Simulation summary

## Al-terminated D022 Al3Ti(101) with a flat, clean surface, cut with its top layer 0.87 Å above the next (Ti) layer, primitive surface cell
LAK + Boltzmann transport results
remark: the same calculation in r2SCAN missed its lab check on pure metals
diffuse scattering fraction 1 - p (0 for specular scattering): 0.440
resistivity increase due to surface scattering times film thickness, per surface, for thick films, averaged over the direction of current flow: 13.26 μΩ cm nm
resistivity increase due to surface scattering times film thickness, per surface, for thick films carrying current along [010]: 10.74 μΩ cm nm
resistivity increase due to surface scattering times film thickness, per surface, for thick films carrying current along [10-1]: 15.76 μΩ cm nm
pre-relaxation diffuseness 1 - p of electron scattering (0 if perfectly specular): 0.443
thickness-normalized surface resistivity contribution, Δρ·t per surface, thick film, hypothetical perfectly diffuse surface: 30.12 μΩ cm nm

## atomically smooth, adsorbate-free Cu-terminated CuAl(20-1) in the C2/m structure, cut with its top layer 0.84 Å above the next (Al) layer, primitive surface cell, cell with β = 125°
r2SCAN + Boltzmann transport results
remark: this method missed its lab check on pure metals
diffuse scattering fraction 1 - p (0 for specular scattering): 0.686
resistivity increase due to surface scattering times film thickness, per surface, for thick films, averaged over the direction of current flow: 16.36 μΩ cm nm
resistivity increase due to surface scattering times film thickness, per surface, for thick films carrying current along [010]: 8.43 μΩ cm nm
resistivity increase due to surface scattering times film thickness, per surface, for thick films carrying current along [102]: 24.20 μΩ cm nm
pre-relaxation diffuseness 1 - p of electron scattering (0 if perfectly specular): 0.686
thickness-normalized surface resistivity contribution, Δρ·t per surface, thick film, hypothetical perfectly diffuse surface: 23.84 μΩ cm nm

## L12 Al3Li(111) with a flat, clean surface, 111 Å² surface cell
PBEsol + Boltzmann transport results
remark: the same calculation in r2SCAN missed its lab check on pure metals
diffuse scattering fraction 1 - p (0 for specular scattering): 0.685
Δρ·d per surface, thick-film limit: 9.69 μΩ cm nm
pre-relaxation diffuseness 1 - p of electron scattering (0 if perfectly specular): 0.682
thickness-normalized surface resistivity contribution, Δρ·t per surface, thick film, hypothetical perfectly diffuse surface: 14.14 μΩ cm nm

## L12 Al3Lu(111) with a flat, clean surface, 120 Å² surface cell
PBEsol + Boltzmann transport results
remark: the same calculation in r2SCAN missed its lab check on pure metals
diffuse scattering fraction 1 - p (0 for specular scattering): 0.623
Δρ·d per surface, thick-film limit: 13.20 μΩ cm nm
pre-relaxation diffuseness 1 - p of electron scattering (0 if perfectly specular): 0.639
thickness-normalized surface resistivity contribution, Δρ·t per surface, thick film, hypothetical perfectly diffuse surface: 21.19 μΩ cm nm

## N adatom on bcc W(110), one per surface cell, 114 Å² surface cell
r2SCAN + Boltzmann transport results
remark: this method missed its lab check
diffuse scattering fraction 1 - p (0 for specular scattering): 0.352
resistivity increase due to surface scattering times film thickness, per surface, for thick films, averaged over the direction of current flow: 5.11 μΩ cm nm
resistivity increase due to surface scattering times film thickness, per surface, for thick films carrying current along [001]: 6.41 μΩ cm nm
resistivity increase due to surface scattering times film thickness, per surface, for thick films carrying current along [1-10]: 3.82 μΩ cm nm
σ_diff per defect: 35.3 Å²
resistivity-thickness product increment from surface defects, per unit areal density (1 nm⁻²), referenced to the clean surface: 5.14 μΩ cm nm

## Si-terminated fluorite-type CoSi2(111) with one H adatom per surface cell, cut with its top layer 0.77 Å above the next (Co) layer, 147 Å² surface cell
LAK + Boltzmann transport results
remark: the same calculation in r2SCAN missed its lab check on pure metals
diffuse scattering fraction 1 - p (0 for specular scattering): 0.350
Δρ·d per surface, thick-film limit: 6.66 μΩ cm nm
σ_diff per defect: 7.6 Å²
resistivity-thickness product increment from surface defects, per unit areal density (1 nm⁻²), referenced to the clean surface: 1.45 μΩ cm nm

## Si-terminated fluorite NiSi2(111) with one surface Si vacancy per cell, cut with its top layer 0.78 Å above the next (Ni) layer, 151 Å² surface cell
PBEsol + Boltzmann transport results
remark: the same calculation in r2SCAN missed its lab check on pure metals
diffuse scattering fraction 1 - p (0 for specular scattering): 0.581
Δρ·d per surface, thick-film limit: 16.45 μΩ cm nm
σ_diff per defect: 12.5 Å²
resistivity-thickness product increment from surface defects, per unit areal density (1 nm⁻²), referenced to the clean surface: 3.55 μΩ cm nm

## fcc-Ir(111) with post-deposition-annealed O, 3.9 atoms/nm² placed at random, mean of 2 samples, 102 Å² surface cell
PBEsol with spin–orbit coupling + Boltzmann transport results
remark: the same calculation in r2SCAN missed its lab check
diffuse scattering fraction 1 - p (0 for specular scattering): 0.898
Δρ·d per surface, thick-film limit: 5.60 μΩ cm nm

## CsCl-structured NiAl(110) with 1 Cl adatom/cell, 93 Å² surface cell
LAK + Boltzmann transport results
remark: the same calculation in r2SCAN missed its lab check on pure metals
diffuse scattering fraction 1 - p (0 for specular scattering): 0.440
resistivity increase due to surface scattering times film thickness, per surface, for thick films, averaged over the direction of current flow: 6.12 μΩ cm nm
resistivity increase due to surface scattering times film thickness, per surface, for thick films carrying current along [001]: 5.10 μΩ cm nm
resistivity increase due to surface scattering times film thickness, per surface, for thick films carrying current along [1-10]: 7.13 μΩ cm nm
σ_diff per defect: 19.8 Å²
resistivity-thickness product increment from surface defects, per unit areal density (1 nm⁻²), referenced to the clean surface: 2.76 μΩ cm nm

## thin SiOCH layer, melted and quenched, on top of an fcc-Cu(111) surface, layer of 62 atoms per nm², mean of 2 samples, 89 Å² surface cell
r2SCAN + Boltzmann transport results
remark: this method missed its lab check; a learned potential made the layer
diffuse scattering fraction 1 - p (0 for specular scattering): 0.981
Δρ·d per surface, thick-film limit: 11.44 μΩ cm nm

## Si-terminated MnP-type IrSi(100) with a flat, clean surface, cut with its top layer 1.00 Å above the next (Ir) layer, primitive surface cell
r2SCAN + Boltzmann transport results
remark: this method missed its lab check on pure metals
diffuse scattering fraction 1 - p (0 for specular scattering): 0.270
resistivity increase due to surface scattering times film thickness, per surface, for thick films, averaged over the direction of current flow: 5.82 μΩ cm nm
resistivity increase due to surface scattering times film thickness, per surface, for thick films carrying current along [010]: 0.29 μΩ cm nm
resistivity increase due to surface scattering times film thickness, per surface, for thick films carrying current along [001]: 11.37 μΩ cm nm
pre-relaxation diffuseness 1 - p of electron scattering (0 if perfectly specular): 0.092
thickness-normalized surface resistivity contribution, Δρ·t per surface, thick film, hypothetical perfectly diffuse surface: 21.54 μΩ cm nm

## hcp Ru(10-11) with one adsorbed O atom per cell, cut with its top layer 0.34 Å above the next, 105 Å² surface cell
LAK + Boltzmann transport results
remark: the same calculation in r2SCAN missed its lab check
diffuse scattering fraction 1 - p (0 for specular scattering): 0.665
resistivity increase due to surface scattering times film thickness, per surface, for thick films, averaged over the direction of current flow: 5.98 μΩ cm nm
resistivity increase due to surface scattering times film thickness, per surface, for thick films carrying current along [1-210]: 5.65 μΩ cm nm
resistivity increase due to surface scattering times film thickness, per surface, for thick films carrying current along [10-1-2]: 6.31 μΩ cm nm
σ_diff per defect: 14.7 Å²
resistivity-thickness product increment from surface defects, per unit areal density (1 nm⁻²), referenced to the clean surface: 1.32 μΩ cm nm

## CsCl-type RuSi(110) with 15.6 O atoms per nm², deposited at random and annealed, mean of 2 samples, 96 Å² surface cell
r2SCAN + Boltzmann transport results
remark: this method missed its lab check on pure metals; a wider cell would probably scatter more
diffuse scattering fraction 1 - p (0 for specular scattering): 0.641
resistivity increase due to surface scattering times film thickness, per surface, for thick films, averaged over the direction of current flow: 21.03 μΩ cm nm
resistivity increase due to surface scattering times film thickness, per surface, for thick films carrying current along [001]: 18.67 μΩ cm nm
resistivity increase due to surface scattering times film thickness, per surface, for thick films carrying current along [1-10]: 23.48 μΩ cm nm

## fcc Rh(110) with one adsorbed H atom per cell, 123 Å² surface cell
r2SCAN + Boltzmann transport results
remark: this method missed its lab check
diffuse scattering fraction 1 - p (0 for specular scattering): 0.526
resistivity increase due to surface scattering times film thickness, per surface, for thick films, averaged over the direction of current flow: 3.14 μΩ cm nm
resistivity increase due to surface scattering times film thickness, per surface, for thick films carrying current along [1-10]: 2.44 μΩ cm nm
resistivity increase due to surface scattering times film thickness, per surface, for thick films carrying current along [001]: 3.84 μΩ cm nm
σ_diff per defect: 2.2 Å²
resistivity-thickness product increment from surface defects, per unit areal density (1 nm⁻²), referenced to the clean surface: 0.13 μΩ cm nm

## fcc Cu(110) with one surface Cu vacancy per cell, 108 Å² surface cell
PBEsol + Boltzmann transport results
remark: the same calculation in r2SCAN missed its lab check
diffuse scattering fraction 1 - p (0 for specular scattering): 0.172
resistivity increase due to surface scattering times film thickness, per surface, for thick films, averaged over the direction of current flow: 2.26 μΩ cm nm
resistivity increase due to surface scattering times film thickness, per surface, for thick films carrying current along [1-10]: 1.45 μΩ cm nm
resistivity increase due to surface scattering times film thickness, per surface, for thick films carrying current along [001]: 3.06 μΩ cm nm
σ_diff per defect: 6.5 Å²
resistivity-thickness product increment from surface defects, per unit areal density (1 nm⁻²), referenced to the clean surface: 0.86 μΩ cm nm

## hcp Ru(10-11) capped with a thin melt-quenched RuO2 layer, layer of 43 atoms per nm², mean of 2 samples, cut with its top layer 0.34 Å above the next, 105 Å² surface cell
LAK + Boltzmann transport results
remark: the same calculation in r2SCAN missed its lab check; a learned potential made the layer
diffuse scattering fraction 1 - p (0 for specular scattering): 0.865
resistivity increase due to surface scattering times film thickness, per surface, for thick films, averaged over the direction of current flow: 7.78 μΩ cm nm
resistivity increase due to surface scattering times film thickness, per surface, for thick films carrying current along [1-210]: 7.57 μΩ cm nm
resistivity increase due to surface scattering times film thickness, per surface, for thick films carrying current along [10-1-2]: 7.99 μΩ cm nm